Calculations on an ordered monolayer of the thiol C11H24S (R-SH → RS* + H*, R = undecyl, H* on a surface anion) on bare monoclinic HfO2(001) substrate with r2SCAN+rVV10 on rev-vdW-DF2 geometries (remark: this kind of calculation missed its lab check; at one density or more, includes a rearrangement of the surface) yield a grafting density that minimizes the energy per molecule (candidates 2.53 and 3.79) of 3.79 molecules/nm².